Simulation summary

crystal & symmetry & theory & formation enthalpy [eV atom⁻¹] \\
\hline
CsBa$_2$Br$_5$ (cesium barium bromide) & P2$_1$/c, no. 14 & HSEsol & -2.35 \\